Simulation summary

Formula  Case  Functional  Remark  Smallest unit-cell parameter [Å]  Intermediate unit-cell dimension [Å]  max(a, b, c) [Å]  Volume per f.u. [Å³]  Maximum displacement from an ideal lattice site [Å]
strontium-doped TiO2 anatase (1 Sr in place of titanium and 1 vacant oxygen site in 12 formula units)  lowest arrangement found, stress-free, space group P1  r2SCAN+rVV10  not checked against measurements; the anatase cell is partly reconstructed  3.499  3.708  10.808  35.01  1.07